Computed values

Crystal, Space group, Case, Method, Remark, Highest-frequency Γ mode without LO–TO splitting [cm^-1]
LN-type zinc tin trioxide, -, +1.5% uniaxial strain along [1-100], DFT-PBEsol, without LO-TO splitting, 663
Pb5Se7, C2/m, on the lattice of Sn5Se7, DFT-r2SCAN, without LO-TO splitting, 162
In4As3Sb, R3m, "-1.5% biaxial strain in the (0001) plane, other dimensions held", GFN1-xTB (tight binding), without LO-TO splitting, 241
Hg₃Mg₄S₆Se, "R3m, #160", at 1 GPa, DFT-r2SCAN, without LO-TO splitting, 400